orthorhombic Sc-Zr-Zn compound Sc2ZrZn8 (Immm) by r²SCAN => CIELAB lightness L* 78, redness (a*) 0.00, b* 3, C*_ab 3
Bi2MnRhO8 (Cmmm) by HSE06 => calculated E_g 0.00 eV
orthorhombic K2Li4SbP (Pmm2) by r²SCAN => m_e* 0.34 mₑ
K2Pt (Fm-3m) by r²SCAN shifted to the HSE06 gap => refractive index n (λ → ∞) 2.29, electronic part of the relative permittivity (ε_el) 5.27, RI at 589 nm 2.74, lowest photon energy with direct absorption coefficient α_dir ≥ 1 μm⁻¹ 2.32 eV, calculated blueshift of the absorption onset from the bandgap 0.07 eV, lowest photon energy with direct absorption coefficient α_dir ≥ 10 μm⁻¹ 2.52 eV
tetragonal lanthanum scandium phosphide (LaScP) (P4/nmm) by r²SCAN => volume 23.7 Å³ per atom
monoclinic lithium ruthenium oxide (Li2RuO3) (C2/c) by r²SCAN => energy separation to the next valence band of the same spin 0.38 eV
tetragonal Ta-V-Ru compound TaVRu2 (P4/mmm) by r²SCAN => absorptive part of the interband relative permittivity at 0.5 eV 43, absorptive part of the interband relative permittivity at 0.75 eV 43, absorptive part of the interband relative permittivity at 1 eV 38, absorptive part of the interband relative permittivity at 1.25 eV 33, absorptive part of the interband relative permittivity at 1.5 eV 39, absorptive part of the interband relative permittivity at 2 eV 33
orthorhombic Ba2La4CuPtO10 (Cmmm) by r²SCAN+U => magnetic moment at the Cu site 0.63 μ_B
trigonal Sr-Mg-Au-In compound SrMg2Au2In (P-3m1) by r²SCAN => calculated E_g 0.00 eV
orthorhombic rubidium gold tantalum sulfide (Rb2AuTaS4) (Fddd) by r²SCAN+rVV10 => electron DOS mass m_de 1.5 mₑ, conduction-band effective DOS at 300 K 4.4e+19 cm^-3, CB1–CB2 separation 0.07 eV, hole mass 1.3 mₑ, hole density-of-states effective mass 2.2 mₑ, VB effective density of states at 300 K 8.1e+19 cm^-3
triclinic C12H16BrFN2Pd (P-1) by r²SCAN+rVV10 => calculated E_g 3.39 eV
monoclinic lithium yttrium rhenium nitride (Li2YReN4) (C2) by r²SCAN with spin–orbit coupling => valence-band spin splitting Δ_v 10 meV, spin-splitting energy ΔE (CB) 53 meV
monoclinic MnGe2F6 (C2/c) by r²SCAN+U => Mn 3d PDOS per atom integrated over occupied states 5.1, band center ε_3d − E_VBM of occupied Mn states -1.99 eV, Ge 4s PDOS per atom integrated over occupied states 1.7, band center ε_4s − E_VBM of occupied Ge states -4.13 eV, Ge 4p PDOS per atom integrated over occupied states 1.0, band center ε_4p − E_VBM of occupied Ge states -3.78 eV
ScPd14Cu (P4/mmm) by r²SCAN => optical reflectivity R at 450 nm 58 %, optical reflectivity R at 550 nm 65 %, optical reflectivity R at 633 nm 69 %, optical reflectivity R at 650 nm 70 %
FeCoGa (P-3m1) by r²SCAN => calculated E_g 0.00 eV
monoclinic SiBr2Cl2 (C2/c) by r²SCAN+rVV10 => splitting of the top two valence bands 0.04 eV